Calculated properties

Q: What does r2SCAN+rVV10 give for a shorted capacitor of polar (Pca21) ZrO2 (001) between C-ended TiC(111) electrodes (8 cation planes thick, rock-salt TiC strained to fit the film, single domain, polarization counted from cubic fluorite, polarity named as it started, planes counted from the interface that the polarization points away from) (remark: not checked against measurements; the film didn't stay uniform, so its phase and any polarization are only the starting ones; an electrode reconstructed; an interface reacted)?
A: The mean net Bader charge on the cations of cation layer 1 is 2.59 e, the mean net Bader charge on the cations of cation layer 2 is 2.68 e, the mean net Bader charge on the cations of cation layer 3 is 2.68 e, the mean net Bader charge on the cations of cation layer 4 is 2.68 e, the mean net Bader charge on the cations of cation layer 5 is 2.68 e and the mean net Bader charge on the cations of cation layer 6 is 2.68 e.

Task: estimate the r2SCAN result for O-site N in amorphous Ga-Zn mixed oxide ([Ga]:[Zn] = 2:1) (O site, d(Ga–O) = 1.82, 1.95 Å and d(Zn–O) = 1.98 Å in the defect-free cell) (remark: a learned potential made the glass; not checked against measurements, and a related check on crystals missed; a single hole may be bound too weakly; one site in one model).
Answer: effective electron–electron correlation energy U 0.44 eV

Task: estimate the CCSD(T) with measured sublimation enthalpies and rev-vdW-DF2's formation energy of the solid result for the reaction 5 TiCpCl3(g) + 21 SiH3Cl(g) → Ti5Si3(s) + 5 CpH(g) + 18 SiH2Cl2(g) + 11 H2(g).
Answer: ΔH(298 K) of reaction 3.27 eV

Q: What does LAK on r2SCAN geometries give for an In atom (neighbours O at 2.14, 2.17, 2.25, 2.25 and 2.28 Å; H at 1.84 Å; nearest metal Ga at 3.02 Å; 1.84 Å from the defect) at an O vacancy holding two H (charge +2; as one H on metal and a hydroxyl; the missing O was bonded to 4 In; nearest metals In at 2.1 Å, In at 2.5 Å, In at 2.6 Å, In at 3.1 Å and In at 3.7 Å) in amorphous In-Ga-Zn oxide (In:Ga:Zn = 3:1:1) (remark: such values missed their lab check, which had only other elements; a learned potential made the glass)?
A: The ¹¹⁵In quadrupolar coupling constant C_Q is -189 MHz and the EFG asymmetry parameter η is 0.36.

Q: What does rev-vdW-DF2 give for an ordered monolayer of the phosphonic acid C12H27O3P (R-PO(OH)2 → RPO3H* + H*, R = dodecyl, H* on a surface anion) on bare tetragonal SrTiO3(001), TiO2-ended (2.2 molecules per square nanometre, with 2 in the computational cell)?
A: The number of gauche defects in the tails is 0 per cell, the mean molecule–substrate bond count is 2 per molecule and the average O–Ti bond length (molecule–surface) is 2.00 Å.

Q: What does HSE06 give for 4% biaxially tensile-strained free-standing ML 2H-WSe<sub>2</sub> containing one Se_W defect (remark: a charge is only barely stable; such values missed their lab check)?
A: The donor level (+/0) above E<sub>v</sub> is 0.10 eV, the donor level (+/0) below E<sub>c</sub> is 1.38 eV and the defect level ε(+1/0) with respect to the vacuum level is -5.49 eV.

Q: What does r2SCAN+rVV10 on rev-vdW-DF2 geometries give for an ordered monolayer of the alkene C12H7F17 (C-H* + R-CH=CH2 → C-CH2CH2R*, R = 1H,1H,2H,2H-perfluorodecyl) on diamond(111), with one H on each top C atom (2.61 molecules per nm², 1 per cell) (remark: this kind of calculation missed its lab check; such changes were mostly too negative)?
A: The change in work function after coating, taken as the vacuum-level step with band bending neglected is 0.33 eV.

Task: estimate the HISS result for Mg on Si's site next to interstitial C in 4H-SiC [P63mc] (on the quasi-cubic site of Si, net spin 1 μB at charge -1 and 0 μB at charge -2) (remark: such values missed their lab check).
Answer: emission FWHM at 0 K for hole capture in charge state -2 0.51 eV

Task: estimate the DD-PBE0 on HSE06 geometries result for an Y atom occupying a Hf lattice site adjacent to a W atom occupying a Hf lattice site in HfZrO<sub>4</sub> [Pc, #7] (polar orthorhombic phase, Hf and Zr in alternate (001) planes, charge -1, spin 1, about C1 symmetry, nucleus: Zr with 7 O at 2.05 to 2.24 Å, 3.43 Å from the atom with the most spin) (remark: hardly checked against measurements for such a metal; the isotropic part is numerically unsure by about 3 MHz; the isotropic part lacks core polarization).
Answer: isotropic component of the ⁹¹Zr hyperfine tensor -8.24 MHz

Task: estimate the DD-r2SCAN result for a B atom occupying a Si lattice site adjacent to a B atom occupying a Si lattice site in sinoite (Si<sub>2</sub>N<sub>2</sub>O) (ground-state configuration in each charge state) (remark: the pair may not be bound; not checked against measurements).
Answer: lowest diagonal component of the elastic dipole tensor in its principal axes, for charge state -2 and a Fermi level at the valence band edge (positive if it swells the crystal) -13.6 eV, median eigenvalue of P<sub>ij</sub> for q = -2 and E<sub>F</sub> = E<sub>v</sub> (positive = lattice expansion) -11.3 eV and maximum principal elastic dipole, charge -2, E<sub>F</sub> − E<sub>VBM</sub> = 0 (positive for expansion) -9.5 eV

Task: estimate the HSE06 result for an O vacancy with added NH near the interface of amorphous HfO2 on amorphous SiO2 (5.5 Å into the amorphous SiO2 from interface 1) (remark: one site in one model; this method missed its lab check).
Answer: isotropic 14N hyperfine parameter at the most spin-polarized atom in charge state +1 35.6 MHz

Q: What does r2SCAN+rVV10 on rescaled r2SCAN geometries give for phosphorus trapped by the rhodium vacancy in cubic RhAl [Pm-3m, #221] (P coordinated by 8 Al and 6 Rh) (remark: not checked against measurements; the small cell strains the interstitial, raising its energy)?
A: The E<sub>b</sub> of interstitial P to the vacancy (no ZPE, E<sub>b</sub> > 0 for attraction) is 4.19 eV and the zero-point-corrected vacancy binding energy E<sub>bind</sub> of interstitial P (ZPE from r2SCAN, positive when binding is favorable) is 4.24 eV.

Q: What does HISS give for a Mg atom occupying a Ga lattice site adjacent to a Li atom occupying a Ga lattice site in wurtzite GaN [P6<sub>3</sub>mc, #186] (spin state with total moment 1 μB for defect charge 0 and 2 μB for defect charge -1, metastable form of the defect at charge 0) (remark: may be a broken-symmetry spin state; such barriers missed their lab check, and real ones can be far lower)?
A: The classical hole trapping barrier from configuration-coordinate potential energy curves, defect charge -1 before capture is 0.00 eV and the hole capture barrier from Marcus theory (initial charge state -1) is 0.00 eV.

Task: estimate the RPBE ΔSCF on r2SCAN+rVV10 geometries result for a C atom (bonded to H and 2 C; one of 4 alike) of intact adsorbed ZrCp(NMe2)3 on Si-terminated bare CoSi<sub>2</sub>(111) surface (outermost trilayer Si-Co-Si) (adsorption density 0.91 nm⁻²) (remark: its lab check passed, but had no case like this; partly dissociated, with a bond stretched by over 18%; the hole is probably overscreened in this small cell; a charge-transfer final state, so the main line may lie higher).
Answer: C 1s binding energy (referenced to the Fermi level, calibrated to one measured line) 283.87 eV

Q: What does HSE06 give for a Ga dangling bond (backed by three N) with added OH near the interface of SiO2 on the polar faces of GaN (0.6 Å into the GaN from interface 1, the Ga face, (0001), of GaN against SiO2) (remark: one site in one model; the site was built around H, so may be tight; a lower structure may be missing; the passivant also bonds to other atoms; not checked against measurements)?
A: The ΔE<sub>pass</sub> vs. O<sub>2</sub> and H<sub>2</sub> molecules, Fermi level at the GaN midgap (exothermic < 0) is -2.80 eV and the reaction energy of passivation by H<sub>2</sub>O with 1/2 H<sub>2</sub> released (negative if exothermic), E<sub>F</sub> at mid-gap of GaN is -0.19 eV.

Q: What does PBEsol ΔSCF on r2SCAN+rVV10 geometries give for a C atom (in C8H25N4Ti; bonded to 3 H and N; one of 8 alike) of reacted Ti(NMe2)4 (turned into C8H25N4Ti (with H from the slab, on O)) on hydroxyl-covered anatase TiO<sub>2</sub>(001) with a terminal OH density of 4.7 × 10¹⁴ cm⁻² (adsorption density 0.78 nm⁻²) (remark: not checked against measurements; the real surface's full reconstruction is left out; other products may be lower)?
A: The core-level C 1s binding-energy shift relative to C bonded to 3 H and N in gaseous Ti(NMe2)4, a mean over 8 such atoms is 0.38 eV.

Task: estimate the DD-r2SCAN result for a Pb atom occupying a Mg lattice site in cubic MgO [Fm-3m, #225] (net magnetization 0 μB (q = +2), 1 μB (q = +1)) (remark: such values missed their lab check).
Answer: E<sub>rel</sub> (q = +2, from the q = +1 geometry) 1.53 eV, mean number of phonons emitted (Huang–Rhys factor) on relaxing in charge state +2 from the charge +1 geometry 18, effective phonon frequency ħΩ for charge state +2 in the +2/+1 configuration coordinate diagram 82 meV, E<sub>rel</sub> (q = +1, from the q = +2 geometry) 1.64 eV, mean number of phonons emitted (Huang–Rhys factor) on relaxing in charge state +1 from the charge +2 geometry 20 and effective phonon frequency ħΩ for charge state +1 in the +2/+1 configuration coordinate diagram 82 meV

Task: estimate the HSE06 result for a Si dangling bond (backed by two Si and one Ge, a model of the Pb1 centre) near the interface of SiO<sub>2</sub> on strained Si<sub>0.75</sub>Ge<sub>0.25</sub>(001), lattice-matched in-plane to Si (1.0 Å into the Si0.75Ge0.25 from interface 1, total charge 0, reaction: Si-H → bare Si + H on a nearby anion) (remark: one path at one site in one model; this method missed its lab check).
Answer: forward activation energy 2.69 eV, activation energy of the reverse reaction 0.27 eV and energy change of the reaction (products minus reactants) 2.41 eV

Task: estimate the r2SCAN on PBEsol geometries result for random substitution of tungsten by nickel in cubic W [Im-3m, #229] (12.0 defects per 100 lattice sites).
Answer: approximate W share of the projected DOS at the Fermi level 77 % and approximate Ni share of the projected DOS at the Fermi level 23 %

Task: estimate the HSE06 (relaxed in HSE06) result for an O vacancy capturing one H in amorphous In-W-O (In:W = 14:1) (remark: a learned potential made the glass; not checked against measurements; only 4 of 12 sites gave a value).
Answer: site-to-site variation (standard deviation) of the reaction energy per H, vacancy (q = 0) filled from H<sub>2</sub> gas to give the filled vacancy (q = +1), Fermi level at CBM 0.49 eV

Q: What does rev-vdW-DF2 give for the band of the Si-O stretch of OH bonded to Hf and Si (one mode per cell) at the reacting site after the step O-HfCl3* + O → O-HfOCl2* + Cl (earlier: HfCl4 binds at O-H and loses Cl as HCl) on (101) surface of α-cristobalite SiO<sub>2</sub> with 4.9 Q³ silanols/nm² (simulation cell of 1.6 nm²) (remark: such values missed their lab check in r2SCAN+rVV10; the product may have lower forms)?
A: The harmonic frequency is 775 1/cm.

Q: What does r2SCAN+rVV10 give for the band of the antisymmetric Ga-N stretch of N bonded to two C and two Ga (mixed with the skeletal bend at N bonded to two C and two Ga; skeletal bend at Ga bonded to N and three O; one mode per cell) at the reacting site after the step SiMe3(NMe2) → SiMe3* + NMe2* on β-Ga<sub>2</sub>O<sub>3</sub>(010) with no adsorbed species (simulation cell of 1.4 nm²) (remark: not checked against measurements; the product may have lower forms)?
A: The out-of-plane IR intensity per cell is 3.4 km/mol.

Task: estimate the RPBE//r2SCAN+rVV10 result for a neutral C atom on P's site in bare A face of InP(111) reconstructed with 2×2 periodicity (surface supercell of 1.80 nm²) (remark: r2SCAN+rVV10 missed its lab check; a carrier lies partly on the slab's underside).
Answer: E<sub>seg</sub>(L6→L2, threefold), negative for favourable segregation 0.25 eV and E<sub>seg</sub>(6→4), negative = favourable 0.09 eV

Task: estimate the r2SCAN result for an O atom (bonded to 1 In and 2 Ga at 1.88 to 2.17 Å) in amorphous indium-gallium oxide (1:1 In:Ga) (no defects, quench #8) (remark: such values missed their lab check; a learned potential made the glass).
Answer: ¹⁷O C_Q 4.47 MHz and EFG asymmetry parameter η 0.64